When MnH2BO3(OH) [P21, monoclinic] is calculated with PBE, the largest local moment is 3.94 Bohr magnetons, the magnetic polarization J is 0.00 T and the magnetic energy difference ΔE = E_other − EFM (lowest-energy other order) is -49 meV per magnetic atom.

When CsCrO2 [I-42d] is calculated with r2SCAN+U, the largest local moment is 2.40 Bohr magnetons, the magnetic polarization J is 0.48 T, the modulus of the electron spin polarization P(EF) is 100 % and the magnetic energy difference ΔE = E_other − EFM (lowest-energy other order) is 33 meV per magnetic atom.

We ran PBE on ScFe2Ir5 [I4/mmm] and found that its largest local moment is 2.42 Bohr magnetons, its magnetic polarization J is 0.00 T, its modulus of the electron spin polarization P(EF) is 0.0 % and its magnetic energy difference ΔE = E_other − EFM (lowest-energy other order) is -89 meV per magnetic atom.

We ran r2SCAN on EuWN2H [P4/mmm, tetragonal] and found that its largest local moment is 6.54 Bohr magnetons, its magnetic polarization J is 1.31 T, its modulus of the electron spin polarization P(EF) is 60 % and its magnetic energy difference ΔE = E_other − EFM (lowest-energy other order) is 14 meV per magnetic atom.

When Cs2CrPS5 [P21, monoclinic] is calculated with r2SCAN+rVV10, the largest local moment is 2.51 Bohr magnetons, the magnetic polarization J is 0.00 T and the magnetic energy difference ΔE = E_other − EFM (lowest-energy other order) is -106 meV per magnetic atom.

We ran r2SCAN+U on Cs2LiFeF6 [Fm-3m] and found that its largest local moment is 4.11 Bohr magnetons, its magnetic polarization J is 0.00 T and its magnetic energy difference ΔE = E_other − EFM (lowest-energy other order) is -1 meV per magnetic atom.

We ran r2SCANh on KFePdF6 [Pmna, orthorhombic] and found that its largest local moment is 4.04 Bohr magnetons, its magnetic polarization J is 0.00 T and its magnetic energy difference ΔE = E_other − EFM (lowest-energy other order) is -130 meV per magnetic atom.

We ran r2SCAN+U on K2FeVO5 [P21, monoclinic] and found that its largest local moment is 3.69 Bohr magnetons, its magnetic polarization J is 0.00 T and its magnetic energy difference ΔE = E_other − EFM (lowest-energy other order) is -199 meV per magnetic atom.

We ran r2SCAN on Sc3Co2Al4 [P-6, hexagonal] and found that its largest local moment is 0.92 Bohr magnetons, its magnetic polarization J is 0.05 T, its modulus of the electron spin polarization P(EF) is 9 % and its magnetic energy difference ΔE = E_other − EFM (lowest-energy other order) is -17 meV per magnetic atom.

We ran r2SCAN+rVV10 on BaSrNbMoO6 [I-4, tetragonal] and found that its largest local moment is 1.33 Bohr magnetons, its magnetic polarization J is 0.00 T, its modulus of the electron spin polarization P(EF) is 0.0 % and its magnetic energy difference ΔE = E_other − EFM (lowest-energy other order) is -193.2 meV per magnetic atom.

When PdF2 [I41/amd, tetragonal] is calculated with HSE06, the largest local moment is 1.44 Bohr magnetons, the magnetic polarization J is 0.00 T and the magnetic energy difference ΔE = E_other − EFM (lowest-energy other order) is -92 meV per magnetic atom.

When CuCrP2S6 [Cc, monoclinic] is calculated with PBE, the largest local moment is 2.64 Bohr magnetons, the magnetic polarization J is 0.00 T and the magnetic energy difference ΔE = E_other − EFM (lowest-energy other order) is 0.0 meV per magnetic atom.

When KLiFe2O4 [P-62c, hexagonal] is calculated with r2SCAN, the largest local moment is 3.48 Bohr magnetons, the magnetic polarization J is 0.00 T and the magnetic energy difference ΔE = E_other − EFM (lowest-energy other order) is -462.8 meV per magnetic atom.

We ran r2SCAN+U on Ca5Ni2O8 [Immm, orthorhombic] and found that its largest local moment is 1.72 Bohr magnetons, its magnetic polarization J is 0.00 T and its magnetic energy difference ΔE = E_other − EFM (lowest-energy other order) is -1 meV per magnetic atom.

When tetragonal Sr2CoOsO6 is calculated with r2SCAN, the largest local moment is 2.73 Bohr magnetons, the magnetic polarization J is 0.00 T and the modulus of the electron spin polarization P(EF) is 0.0 %.

We ran r2SCAN on FeAlF6 [Fm-3m] and found that its largest local moment is 4.07 Bohr magnetons, its magnetic polarization J is 0.00 T and its magnetic energy difference ΔE = E_other − EFM (lowest-energy other order) is -6 meV per magnetic atom.